Simulation summary

harmonic transition-state theory on r2SCAN+rVV10//rev-vdW-DF2 gives the reaction Ru(C2H4)F4* → RuF4* + C2H4* on Ru(0001) (remark: the same calculation in rev-vdW-DF2 missed its lab check on barriers) a decadic logarithm of the forward rate coefficient in s⁻¹ at 200 °C of 6.2, a decadic logarithm of the forward rate coefficient in s⁻¹ at 300 °C of 7.3, a decadic logarithm of the forward rate coefficient in s⁻¹ at 400 °C of 8.1 and a log₁₀(k_−1/s⁻¹), reverse step, per site with θ = 1 for each reacting adsorbate, T = 300 °C of 4.1.
harmonic transition-state theory on optB88-vdW//rev-vdW-DF2 predicts that the elementary step Mo(CH3)Cl* + * → MoCl* + CH3* on Mo(110) (remark: the same calculation in rev-vdW-DF2 missed its lab check on barriers) has a decadic logarithm of the forward rate coefficient in s⁻¹ at 200 °C of 3.7, a decadic logarithm of the forward rate coefficient in s⁻¹ at 300 °C of 5.2, a decadic logarithm of the forward rate coefficient in s⁻¹ at 400 °C of 6.3 and a log₁₀(k_−1/s⁻¹), reverse step, per site with θ = 1 for each reacting adsorbate, T = 300 °C of 6.3.